Calculations on Sc$_{3}$CuC$_{4}$ (space group Immm, No. 71) with r2SCAN meta-GGA yield a mean ε2 over 800–2500 nm (interband only, no Drude term) of 22. Calculations on BaNiPtGe$_{2}$ (space group I-4m2, No. 119) with r2SCAN meta-GGA yield an unscreened plasma energy of the conduction electrons of 4.50 eV, a smallest principal value of unscreened ħω_p of 3.22 eV, a lowest bulk plasmon energy of 11.98 eV, a quasi-static Q$_{LSPR}$ (−ε$_{1}$/ε$_{2}$) at 633 nm of 0.49, a solar absorptance of an opaque sample of 45 % and a VLT (10 nm film) of 43 %. Calculations on the 119Sn Mössbauer spectrum of La12Co6Sn (space group Im-3) with r2SCAN meta-GGA yield a tin isomer shift referenced to SnO$_{2}$ or CaSnO$_{3}$ of 1.88 mm/s, a ΔE$_{Q}$(Sn) of 0.00 mm/s, an electric field gradient (EFG) V$_{zz}$ at tin nuclei of 0.044 ×10²¹ V/m² and an EFG asymmetry parameter η at the Sn site of 0.85. With r²SCAN shifted to the HSE06 gap, we obtain for K$_{2}$NaAlO$_{3}$ (space group Cmme, No. 67) a static refractive index n(0) of 1.60, a clamped-ion dielectric permittivity ε(∞) of 2.57, a RI at 589 nm of 1.62, a long-wavelength birefringence of 0.016, a Δn at 589 nm of 0.018 and an Abbe value of 45.